{"formula": "amorphous In-Ga-Zn oxide (In:Ga:Zn = 2:3:1)", "case": "Zn atom (bonded to 4 O; 3.39 Å from the defect) at an O vacancy holding one H (charge -1; as H on metal; the missing O was bonded to 1 In and 2 Ga; nearest metals In at 1.8 Å, Ga at 1.8 Å, Ga at 2.4 Å, Zn at 2.8 Å and In at 2.9 Å)", "xc": "LAK on r2SCAN geometries", "remark": "such values missed their lab check; a learned potential made the glass; metals trap two of the electrons, and in HSE06 such forms are almost never as stable as charge +1; the sign means little, as η is near 1", "⁶⁷Zn quadrupole coupling constant (C_Q) [MHz]": -18.8}
{"formula": "amorphous In-Zn mixed oxide with a molar In-to-Zn ratio of 1:5", "case": "Zn atom (neighbours O at 1.93, 1.94 and 2.02 Å; H at 1.71 Å; nearest metal Zn at 2.73 Å; 1.71 Å from the defect) at an O vacancy holding one H (charge +1; as H on metal; the missing O was bonded to 4 Zn; nearest metals Zn at 1.9 Å, Zn at 2.0 Å, Zn at 2.1 Å, Zn at 2.1 Å and Zn at 3.5 Å)", "xc": "HSE06 on r2SCAN geometries", "remark": "such values missed their lab check; a learned potential made the glass", "⁶⁷Zn quadrupole coupling constant (C_Q) [MHz]": -16.5, "asymmetry parameter η of the electric field gradient tensor": 0.20}
{"formula": "amorphous Ga-Zn mixed oxide with a molar Ga-to-Zn ratio of 2:1", "case": "Zn atom (bonded to 4 O and 1 H; to 4 O without the defect; 2.16 Å from the defect) at interstitial H (charge -1; as H on metal; nearest metals Ga at 1.5 Å, Zn at 2.2 Å, Ga at 2.7 Å, Ga at 3.2 Å and Zn at 3.7 Å)", "xc": "DFT-r2SCAN", "remark": "such values missed their lab check; a learned potential made the glass; usually not the lowest form at this charge", "⁶⁷Zn quadrupole coupling constant (C_Q) [MHz]": -18.1, "asymmetry parameter η of the electric field gradient tensor": 0.89}
{"formula": "amorphous Ga-Zn oxide (Ga:Zn = 1:1)", "case": "Zn atom (bonded to 4 O at 1.85 to 2.10 Å), defect-free, quenched sample 3", "xc": "r2SCAN with semicore states", "remark": "such values missed their lab check; a learned potential made the glass", "⁶⁷Zn quadrupole coupling constant (C_Q) [MHz]": 29.0}
{"formula": "a-In–Ga–Zn–O with cation ratio In:Ga:Zn = 5:1:3", "case": "Zn atom (bonded to 4 O; 3.54 Å from the defect) at an O vacancy with one H 3.8 Å away (charge -1; as H on metal; the missing O was bonded to 1 Ga and 2 Zn; the metals nearest to the vacant site are In at 1.6 Å, In at 1.8 Å, Zn at 1.9 Å, Zn at 3.5 Å and In at 3.6 Å)", "xc": "LAK on r2SCAN geometries", "remark": "such values missed their lab check; a learned potential made the glass; it may ionize in a larger cell; metals trap two of the electrons, and in HSE06 such forms are almost never as stable as charge +1", "⁶⁷Zn quadrupole coupling constant (C_Q) [MHz]": 28.4}
{"formula": "amorphous In-Zn mixed oxide with a molar In-to-Zn ratio of 1:1", "case": "Zn atom (neighbours O at 1.90, 1.94, 2.03 and 2.18 Å; nearest metal In at 2.77 Å; 2.93 Å from the defect) at interstitial H (charge +1; as a hydroxyl; nearest metals Zn at 2.5 Å, Zn at 2.5 Å, Zn at 2.5 Å, In at 2.7 Å and In at 2.8 Å)", "xc": "LAK on r2SCAN geometries", "remark": "such values missed their lab check; a learned potential made the glass; includes a lasting rearrangement of the glass", "⁶⁷Zn quadrupole coupling constant (C_Q) [MHz]": 32.9, "asymmetry parameter η of the electric field gradient tensor": 0.68}
{"formula": "amorphous Ga-Zn mixed oxide with a molar Ga-to-Zn ratio of 1:5", "case": "Zn atom (bonded to 4 O; 3.65 Å from the defect) at interstitial H (charge +1; as a hydroxyl; nearest metals Zn at 2.4 Å, Zn at 2.4 Å, Zn at 2.5 Å, Zn at 2.6 Å and Zn at 2.8 Å)", "xc": "LAK on r2SCAN geometries", "remark": "such values missed their lab check; a learned potential made the glass; includes a lasting rearrangement of the glass", "⁶⁷Zn quadrupole coupling constant (C_Q) [MHz]": -11.1}
{"formula": "amorphous In-Zn mixed oxide with a molar In-to-Zn ratio of 1:2", "case": "Zn atom (neighbours O at 1.98, 2.01 and 2.02 Å; H at 1.63 Å; nearest metal Zn at 2.68 Å; 1.63 Å from the defect) at an O vacancy holding one H (charge +1; as H on metal; the missing O was bonded to 3 Zn; nearest metals Zn at 1.7 Å, Zn at 1.8 Å, Zn at 2.7 Å, Zn at 2.9 Å and Zn at 3.2 Å)", "xc": "DFT-r2SCAN", "remark": "such values missed their lab check; a learned potential made the glass", "⁶⁷Zn quadrupole coupling constant (C_Q) [MHz]": 26.7, "asymmetry parameter η of the electric field gradient tensor": 0.31}
{"formula": "a-In–Ga–Zn–O with cation ratio In:Ga:Zn = 3:2:1", "case": "Zn atom (bonded to 4 O at 1.91 to 2.02 Å), defect-free, quenched sample 4", "xc": "r2SCAN with semicore states", "remark": "such values missed their lab check; a learned potential made the glass", "⁶⁷Zn quadrupole coupling constant (C_Q) [MHz]": -16.8}
{"formula": "a-In–Ga–Zn–O with cation ratio In:Ga:Zn = 2:1:3", "case": "Zn atom (bonded to 4 O at 1.95 to 2.13 Å), defect-free, quenched sample 5", "xc": "r2SCAN with semicore states", "remark": "such values missed their lab check; a learned potential made the glass", "⁶⁷Zn quadrupole coupling constant (C_Q) [MHz]": 21.8}
{"formula": "amorphous Ga-Zn mixed oxide with a molar Ga-to-Zn ratio of 1:2", "case": "Zn atom (bonded to 4 O; 3.67 Å from the defect) at an O vacancy with one H 3.9 Å away (charge -1; as H on metal; the missing O was bonded to 4 Zn; the metals nearest to the vacant site are Zn at 1.6 Å, Zn at 1.8 Å, Zn at 1.9 Å, Zn at 2.1 Å and Zn at 2.9 Å)", "xc": "HSE06 on r2SCAN geometries", "remark": "such values missed their lab check; a learned potential made the glass; it may ionize in a larger cell; metals trap two of the electrons, and in HSE06 such forms are almost never as stable as charge +1", "⁶⁷Zn quadrupole coupling constant (C_Q) [MHz]": 14.7}
{"formula": "amorphous In-Ga-Zn oxide (In:Ga:Zn = 1:3:6)", "case": "Zn atom (neighbours O at 1.88, 1.97 and 2.10 Å; H at 1.64 Å; nearest metal Zn at 2.64 Å; 1.61 Å from the defect) at an O vacancy holding one H (charge +1; as H on metal; the missing O was bonded to 1 Ga and 3 Zn; nearest metals Zn at 1.6 Å, Ga at 2.3 Å, Zn at 2.5 Å, Ga at 3.0 Å and Zn at 3.2 Å)", "xc": "LAK on r2SCAN geometries", "remark": "such values missed their lab check; a learned potential made the glass", "⁶⁷Zn quadrupole coupling constant (C_Q) [MHz]": 35.2, "asymmetry parameter η of the electric field gradient tensor": 0.55}
{"formula": "amorphous In-Zn mixed oxide with a molar In-to-Zn ratio of 1:3", "case": "Zn atom (bonded to 4 O; 3.77 Å from the defect) at an O vacancy (charge +2; the missing O was bonded to 1 In and 3 Zn; nearest metals Zn at 2.1 Å, Zn at 2.1 Å, In at 2.5 Å, Zn at 2.8 Å and In at 3.3 Å)", "xc": "HSE06 on r2SCAN geometries", "remark": "such values missed their lab check; a learned potential made the glass", "⁶⁷Zn quadrupole coupling constant (C_Q) [MHz]": -26.5}
{"formula": "amorphous In-Zn mixed oxide with a molar In-to-Zn ratio of 2:1", "case": "Zn atom (bonded to 4 O; to 5 O without the defect; 2.46 Å from the defect) at an O vacancy holding two H (charge 0; as two H on metals; the missing O was bonded to 3 In and 1 Zn; nearest metals In at 2.0 Å, In at 2.1 Å, In at 2.4 Å, Zn at 2.7 Å and In at 3.3 Å)", "xc": "LAK on r2SCAN geometries", "remark": "such values missed their lab check; a learned potential made the glass", "⁶⁷Zn quadrupole coupling constant (C_Q) [MHz]": 30.8}
{"formula": "a-In–Ga–Zn–O with cation ratio In:Ga:Zn = 2:1:2", "case": "Zn atom (bonded to 4 O at 1.91 to 2.02 Å), defect-free, quenched sample 7", "xc": "LAK on r2SCAN geometries", "remark": "such values missed their lab check; a learned potential made the glass", "⁶⁷Zn quadrupole coupling constant (C_Q) [MHz]": -22.6}